Calculated properties

compound & space group & case & theory & remark & result \\
\hline
GeBi2Te4 & - & sheet & GGA-PBEsol & doubtful & VBM depth below vacuum 5.22 eV \\
tetragonal SrVBi2 & I4/mmm & -1.5% biaxial strain parallel to (001) & GGA-PBEsol & - & net magnetic moment μ 0.70 Bohr magnetons per atom \\
rhombohedral Ta3MoO6 & R3 & +1% axial strain in the [0001] direction & GGA-PBEsol & - & mean lateral strain ε_lat -0.370 % \\
orthorhombic TiWSi4 & Cmmm & - & GGA-PBE & - & calculated E_gap 0.00 eV \\